Calculated properties

compound; system; method; Δz of Rh from the topmost clean-surface atoms (positive outward) [angstrom]; distance of Rh from the ideal lattice position [angstrom]; distance between Rh and the closest Si atom [angstrom]; distance between Rh and the closest Ni atom [angstrom]; net Bader charge of Rh [e]; max. host atom displacement [angstrom]
single Rh_Si defect in the first atomic layer of Ni/Si-terminated NiSi(010); lattice constants ordered b < a < c; rev-vdW-DF2; 0.21; 0.46; 2.41; 2.51; -0.43; 0.40